Simulation summary

1. monoclinic Sc3Se2S2 (C2/m), +2% isotropic strain within the (001) plane: GGA-PBEsol density of electronic states g(E) within roughly 0.2 eV on either side of the Fermi level 0.295 states/eV per atom, total energy per atom referenced to zero strain 7.703 meV per atom, mean biaxial stress (tension positive) 2.902 GPa
2. Au2CuZn (P4/mmm): SOGGA density of electronic states g(E) within roughly 0.2 eV on either side of the Fermi level 0.277 states/eV per atom, stiffness matrix element C11 169.2 GPa, stiffness matrix element C12 161.9 GPa, stiffness matrix element C13 165.7 GPa, stiffness matrix element C33 160.0 GPa, stiffness matrix element C44 77.70 GPa
3. Fe2Pt3 (I4/mmm), on the lattice of Fe2Ni3: GGA-PBEsol density of electronic states g(E) within roughly 0.2 eV on either side of the Fermi level 1.320 states/eV per atom, spin polarization ratio near the Fermi energy 25.65 %, largest single-site spin moment (m_max) 1.291 μB
4. rhombohedral NaDyS2 (R-3m): PBEsol+SOC density of electronic states g(E) within roughly 0.2 eV on either side of the Fermi level 1.426 states/eV per atom, largest single-site spin moment (m_max) 4.681 μB, maximum magnitude of the site-projected orbital moment 2.594 μB
5. tetragonal YNiSiN (P4/nmm): HSE06 density of electronic states g(E) within roughly 0.2 eV on either side of the Fermi level 0.277 states/eV per atom
6. trigonal Co2Zn2Ge (P-3m1): optB88-vdW density of electronic states g(E) within roughly 0.2 eV on either side of the Fermi level 0.659 states/eV per atom
7. rhombohedral TiNbCN (R-3m): r2SCAN+SOC density of electronic states g(E) within roughly 0.2 eV on either side of the Fermi level 0.337 states/eV per atom
8. rhombohedral BaPdAgCd (R3m): TPSS density of electronic states g(E) within roughly 0.2 eV on either side of the Fermi level 0.453 states/eV per atom, avg. Fermi velocity vF 6.091 10⁵ m/s